First-principles data

r²SCAN+rVV10 run on Rh/Rh(111), single adatom at an A-type step with alternating Rh and Ni edge atoms (remark: this method missed its lab check on barriers; the slab's magnetism may be an artefact; the added element's arrangement is assumed) finished: terrace hopping barrier, upper terrace = 0.160 eV, barrier to adatom hopping along the ascending step edge, on the lower terrace side = 0.806 eV, step-descent barrier by hopping, from the upper step edge = 0.691 eV, Ehrlich-Schwoebel (ES) barrier, hopping mechanism, as descent saddle minus terrace saddle = 0.513 eV, energy barrier for an adatom at the upper step edge to descend by exchange with a step-edge atom = 0.180 eV, additional step-edge barrier for exchange descent, taken as descent saddle energy minus terrace saddle energy = 0.003 eV
ωB97M-V//ωB97X-D3(BJ) run on gas-phase ion-pair formation e⁻ + HfCp(NMe2)2 → Hf(NMe2)2⁺ + Cp⁻ + e⁻ (remark: not checked against measurements) finished: 0 K thermochemical limit for the reaction = 8.26 eV
ωB97M-V//ωB97X-D3(BJ) run on removal of one chlorine atom from an isolated CH2FCl molecule to leave CH2F (remark: not checked against measurements) finished: bond dissociation energy D_0 = 3.63 eV
r²SCAN+rVV10 run on h-BN [P63/mmc], H on N's site finished: unpaired-electron count n_unp at a net charge of +2 = 0.0, unpaired-electron count n_unp at a net charge of 0 = 0.0, unpaired-electron count n_unp at a net charge of -1 = 1, H local moment for q = -1 (PAW sphere) = 0.01 Bohr magnetons
DD-PBE0 on HSE06 geometries run on B1 MgO, oxygen-site carbon (CO), charge +3, spin 1/2, about Cs symmetry, nucleus: O with 6 Mg at 1.90 to 2.20 Å, 3.09 Å from the atom with the most spin, mean of 2 alike (remark: this charge is never the stable one) finished: a_iso(¹⁷O) = -2.41 MHz, ¹⁷O dipolar hyperfine coupling T (A∥ = a_iso + 2T) = -1.42 MHz, e²qQ/h for ¹⁷O = 0.69 MHz, spin-up minus spin-down electron count in the atom's Voronoi cell = 0.007 electrons
DFT-r2SCAN run on interstitial O in amorphous In-Ga-Zn oxide (In:Ga:Zn = 5:1:6), at a site where it rests at charge 0 as a peroxide ion, with O bonded to In at 2.20 Å, In at 2.28 Å, In at 2.55 Å, and O bonded to In at 2.23 Å, In at 2.28 Å, Zn at 2.40 Å (remark: a learned potential made the glass; not checked against measurements, and a related check on crystals missed; a single hole may be bound too weakly; one site in one model; includes a lasting rearrangement of the glass) finished: (-1/-2) defect level below the bottom of the conduction band = 0.97 eV, (-1/-2) defect level above the top of the valence band = 0.14 eV
r²SCAN+rVV10//rev-vdW-DF2 run on CCHCHCHC(a) → CHCHCHC(a) + C(a) on RuSi(110) (CsCl prototype, Ru/Si termination) (remark: the same calculation in rev-vdW-DF2 missed its lab check) finished: intrinsic activation energy of the surface step, from the adsorbed reactant = 1.72 eV
DFT-r2SCAN run on InGaZnO4 in the amorphous state, O atom (bonded to 2 In, 1 Ga and 1 Zn; 3.57 Å from the defect) at an O vacancy (charge 0; the missing O was bonded to 1 In, 1 Ga and 1 Zn; nearest metals Zn at 1.7 Å, Ga at 1.7 Å, In at 2.5 Å, Ga at 2.6 Å and In at 2.9 Å) (remark: such values missed their lab check; a learned potential made the glass; includes a lasting rearrangement of the glass) finished: ¹⁷O quadrupolar coupling constant C_Q = 1.40 MHz, asymmetry parameter η of the electric field gradient tensor = 0.13
r²SCAN+rVV10 run on amorphous Si3N4 with 4.3 NH2 and 4.3 NH per nm², carrying the product of Ru(dmbd)(CO)3 → Ru(dmbd)(CO)2* + CO, H2 adsorbed, 1.16 nm² cell (remark: one patch of a glass that a learned potential made; the slab has a lower form) finished: adsorption-induced change in cell dipole moment, positive with the positive end outward = 0.02 e Å, zero-point energy (ZPE) contribution to the adsorption energy = 0.06 eV, ΔS_ads (harmonic, 250 °C, 1 bar) = -78 J/(mol K)
r²SCAN+rVV10 run on perovskite CaHfO3, stress-free, space group Pnma, pseudocubic axes a ≤ b ≤ c (remark: not checked against measurements; from finite fields, so perhaps 2-3% low) finished: optical dielectric constant along the a axis = 4.01, bb component of the electronic dielectric tensor = 4.09, optical dielectric constant along the c axis = 4.09
ωB97X-D3(BJ) run on transition state of the gas-phase oxidative addition Rh(C2H4)(acac) + SiH2Cl2 → Rh(SiH2Cl)(C2H4)(acac)Cl, singlet path; acac: acetylacetonate finished: magnitude of the imaginary vibrational frequency = 30 cm^-1, net charge of the first reactant fragment from Hirshfeld population analysis = 0.07 e
RPBE//r²SCAN+rVV10 run on Si(111) with one H on each top Si atom, etch step (*Si)3SiH + H2O(g) + H2O(g) → (*Si)3Si(OH) + H2(g) + H2O(g) (H2O replacing H, with a second H2O as the proton's relay), surface area of 1.15 nm² per cell (remark: r2SCAN+rVV10 missed its lab check on barriers) finished: forward activation barrier starting from the adsorbed reactant = 1.44 eV, transition state energy with respect to the separated reactants = 1.48 eV, E_TS − E_products(ads) = 1.92 eV, overall energy barrier, desorption included (largest energy rise from any state to any later state) = 1.48 eV
optB88-vdW//rev-vdW-DF2 run on Cl loss from SiCl3I* to give SiCl2I* and Cl* on the Si-terminated (10-11) facet of hexagonal-phase MoSi2 (remark: not checked against measurements; the surface itself rearranges) finished: reaction energy for separately adsorbed reactants and products = -1.04 eV
DFT-PBEsol run on α-PbO2-type TiO2 with 1 Ca for Ti and 2 F for O in 8 formula units, lowest arrangement found, stress-free (remark: the same calculation in r2SCAN+rVV10 missed its lab check; these methods wrongly put other TiO2 phases below rutile; the α-PbO2-type cell's phonons weren't tested) finished: relative phase energy E − E(rutile) = -23.8 meV per formula unit
r²SCAN on HSE06 geometries run on α-quartz SiO2, silicon-site arsenic adjacent to silicon-site germanium (AsSi–GeSi), charge 0, spin 1/2, about C1 symmetry, nucleus: As with 4 O at 1.73 to 1.86 Å, part of the defect and with the most spin (remark: this charge is never the stable one; the isotropic part lacks core polarization; in a test radical the isotropic part was over 25% off the all-electron value) finished: Fermi contact hyperfine constant of ⁷⁵As = 3808 MHz, ⁷⁵As dipolar hyperfine coupling A_dip (A∥ = A_iso + 2A_dip) = 76.2 MHz
HSE06 (relaxed in HSE06) run on interstitial H2 molecule in amorphous In-Ga-Zn oxide (In:Ga:Zn = 2:1:2), sites beside voids, averaged (remark: a learned potential made the glass; not checked against measurements) finished: lowest elementary-step barrier from H2 to a metal-bound hydrogen atom and a hydroxyl group in the 0 charge state = 0.40 eV, smallest site-to-site hopping barrier of H2 (one hop, charge 0) = 0.73 eV